Compound, Space group, Theory, Remark, Energy of formation [eV per atom]
ordered Ta0.5Nb0.5Ru, P4/mmm, GGA-PBEsol, -, -0.23
CoNi2Pt, R-3m, r²SCAN, doubtful: it includes the strain energy of another functional's geometry, 0.01
As2CaGaLi, P3m1, SevenNet-l3i5+D3(BJ) (machine-learned potential), -, -0.80
Bi3AlO6, R3, SevenNet-l3i5 (machine-learned potential), -, -1.55